| compound | symmetry | system | functional | remark | result |
|---|---|---|---|---|---|
| 4H-silicon carbide | - | H(i)–P(Si) pair, at a hexagonal (h) Si lattice site, total spin moment 1 μB in the +1 charge state and 0 μB in the 0 charge state, a metastable rather than ground state in the +1 charge state | r2SCAN + one-dimensional multiphonon theory with HSE06 coupling | one charge is never the lowest (negative U); the carrier changes its orbital on the way; such values missed their lab check badly, and real capture can be far faster | direct multiphonon capture cross-section at 300 K (hole capture at charge 0) 1.1e-16 cm² |
| silicon | - | Au(Si)–Al(Si) pair, overall spin moment 2 μB when the defect charge is 0, 1 μB when it is -1 | HISS + one-dimensional multiphonon theory with HSE06 coupling | the spin is unsure; from an extrapolated curve; other routes probably dominate; such values missed their lab check badly, and real capture can be far faster | direct multiphonon capture cross-section at 300 K (electron capture at charge 0) 2.7e-22 cm²; direct multiphonon capture cross-section at 300 K (hole capture at charge -1) 7e-22 cm² |
| monoclinic hafnia | P21/c | W(Hf) center, total magnetic moment 2 μB for q = -2 and 1 μB for q = -3, metastable configuration at q = -3 | DD-r2SCAN + one-dimensional multiphonon theory with HSE06 coupling | one charge is never the lowest (negative U); the same atoms are lower as another defect; such values missed their lab check badly, and real capture can be far faster | direct multiphonon capture cross-section at 300 K (electron capture at charge -2) 4.1e-20 cm² |
| β-silicon nitride | P63/m | Ag(Si) center, overall spin moment 3 μB when the defect charge is 0, 2 μB when it is -1 | HISS + one-dimensional multiphonon theory with HSE06 coupling | from an extrapolated curve; other routes probably dominate; such values missed their lab check badly, and real capture can be far faster | direct multiphonon capture cross-section at 300 K (hole capture at charge -1) 1.4e-15 cm² |
| gallium(III) nitride | - | V(N)–Sn(Ga) pair, overall spin moment 0 μB when the defect charge is +2, 1 μB when it is +1 | r2SCAN + one-dimensional multiphonon theory with HSE06 coupling | from an extrapolated curve; such values missed their lab check badly, and real capture can be far faster | direct multiphonon capture cross-section at 300 K (electron capture at charge +2) 3.3e-14 cm² |
| IGZO | P2/m | V(In) center, with an ordered cation distribution, In sublattice site surrounded by 6 O at 2.19 Å on average, net spin moment 1 μB when the charge is -2 and 0 μB when it is -3 | r2SCAN + one-dimensional multiphonon theory with HSE06 coupling | from an extrapolated curve; near or past the s-wave limit, so it only shows fast capture; such values missed their lab check badly, and real capture can be far faster | direct multiphonon capture cross-section at 300 K (hole capture at charge -3) 9e-15 cm² |